{"formula": "Y2ZrRh3", "sg": "P-3m1", "xc": "PET-OMat-S (machine-learned potential)", "bulk modulus B [GPa]": 121}
{"formula": "orthorhombic Pd3Cu2Ge", "sg": "Cmmm", "xc": "GGA-PBEsol", "bulk modulus B [GPa]": 182}
{"formula": "monoclinic AgTaWMo", "sg": "Pm", "xc": "GGA-PBEsol", "bulk modulus B [GPa]": 215}
{"formula": "trigonal Ni3AuSn2", "sg": "P-3m1", "xc": "PET-OMat-S (machine-learned potential)", "bulk modulus B [GPa]": 132}